## NbBrCl3 (C2/m, monoclinic)
HSE06 hybrid DFT results
calculated direct band gap: 2.03 eV
calculated fundamental gap including spin–orbit effects: 1.98 eV